Calculated properties

According to r2SCAN meta-GGA, Pd₂AsTe (P-6m2) has a ρλ along the worst axis of 11.6 ×10⁻¹⁶ Ω m².

According to r2SCAN meta-GGA, FeCo₇Ni₂ (P-1) has a ρλ along the worst axis of 9.16 ×10⁻¹⁶ Ω m² and a spin polarization of the current of 76 %.

At the r2SCAN meta-GGA level, La₆AuIn₅ (Immm) shows a ρλ along the worst axis of 31.7 ×10⁻¹⁶ Ω m² and a spin polarization of the current of -15 %.

At the r2SCAN meta-GGA level, NdFeSi (P4/nmm) shows a ρλ along the worst axis of 35.2 ×10⁻¹⁶ Ω m².

At the r2SCAN+rVV10 level, NiV₂Te₅ (Cmcm) shows a ρλ along the worst axis of 72.7 ×10⁻¹⁶ Ω m².

At the r2SCAN meta-GGA level, Zr₂TiBi (P4/mmm) shows a ρλ along the worst axis of 32.2 ×10⁻¹⁶ Ω m².

At the r2SCAN+rVV10 level, Ba₃Y₃ScTe₈ (R-3m) shows a ρλ along the worst axis of 40.3 ×10⁻¹⁶ Ω m².

At the r2SCAN meta-GGA level, SrPd₂Al₂ (P4/nmm) shows a ρλ along the worst axis of 29.3 ×10⁻¹⁶ Ω m².

At the r2SCAN meta-GGA level, α-titanium silicon carbide shows a ρλ along the worst axis of 15.5 ×10⁻¹⁶ Ω m².

According to r2SCAN meta-GGA, Rh₂PtB₂ (Cc) has a ρλ along the worst axis of 22.8 ×10⁻¹⁶ Ω m².

According to r2SCAN meta-GGA, ZrNb₂Tc₃ (P4/mmm) has a ρλ along the worst axis of 14.2 ×10⁻¹⁶ Ω m².

At the r2SCAN meta-GGA level, Y₂Ga₈Al (P4/mmm) shows a ρλ along the worst axis of 14.8 ×10⁻¹⁶ Ω m².